| compound | symmetry | functional | result |
|---|---|---|---|
| CoLi2Na2TeO6 | C2, #5 | r2SCAN+U shifted to the HSE06 gap | refractive index extrapolated to infinite wavelength 1.79; ε∞ 3.20; index of refraction at 589 nm 1.82; birefringence Δn at long wavelengths 0.058; optical anisotropy Δn (589 nm) 0.065; V-number 40 |
| GaFeIr2 | Fm-3m, #225 | r2SCAN meta-GGA | magnetic polarization J 0.97 T; spin polarisation at the Fermi level -69 % |
| Ag3CaF6 | Cmmm, #65 | r2SCAN meta-GGA | energy above hull (E_hull) 62 meV per atom; crystal binding energy relative to isolated atoms 3.68 eV per atom; density 5.03 g cm⁻³ |
| Sr3ZnBi | C2/m | r2SCAN+rVV10 | C44 13.4 GPa; C55 12.9 GPa; C66 7.3 GPa; C15 -2.5 GPa; C25 -2.4 GPa; C35 -1.6 GPa |
| Mg4PdIn2 | Cmmm | r2SCAN meta-GGA | CIE L* 85; CIELAB a* -1; yellowness (b*) -1; chroma C* 1 |
| C10H12N2O | P-1, #2 | r2SCAN+rVV10 | mean net atomic charge of C from Bader analysis 0.19 e; mean net atomic charge of H from Bader analysis 0.08 e; mean net atomic charge of O from Bader analysis -1.25 e; mean net atomic charge of N from Bader analysis -0.84 e |
| In2CoSc3Y3 | P-62m, #189 | r2SCAN meta-GGA | C11 97.3 GPa; C12 45.4 GPa; C13 48.7 GPa; C33 91.9 GPa; C44 43.7 GPa |
| GaPtLa2 | P21/m, #11 | r2SCAN meta-GGA | gallium 4s occupation number per atom 1.2; mean energy of the filled gallium 4s states measured from the Fermi level -5.94 eV; gallium 4p occupation number per atom 2.1; mean energy of the filled gallium 4p states measured from the Fermi level -1.53 eV |
| FrFe(SO4)2 | P-3 | r2SCAN+U | atomic volume 15.8 Å³/atom |
| BiGaCr2S6 | P21/m | r2SCAN meta-GGA | electron effective mass 3.50 m_0 |
| Mo2LaO6 | P21, #4 | r2SCAN+U | magnetic moment 0.00 μ_B/atom |
| Ca2Cu6Ge5 | I4/mmm | r2SCAN meta-GGA | CIE L* 71; CIELAB a* 20; yellowness (b*) 13; chroma C* 23 |